CaLa4Au5, (110) film, about 10 Å thick ({110} on the underlying cubic axes), with Y for the outermost Ca
functional: PBEsol
work function: 2.91 eV

magnesium telluride, (010) thin film, ≈14-Å-thick layer
functional: PBEsol
ionization energy: 5.79 eV

TaW5Mo (Fmm2), V substituting for W (site 1 of 5), 5% V
functional: r²SCAN
density of states within about 0.4 eV of the Fermi level: 0.430 states/eV per atom

ordered In0.875Ga0.125Sb (Pmm2), neutral gallium-on-antimony antisite defect (site 2 of 6), 32 atoms per supercell, pure elements as reference
functional: PET-MAD-S 1.6 (machine-learned potential)
formation energy: 1.26 eV